{"formula": "CdZnS2", "sg": "Cm", "case": "-0.5% uniaxial strain along [001]", "xc": "LDA", "CBM effective mass [m_0]": 0.15}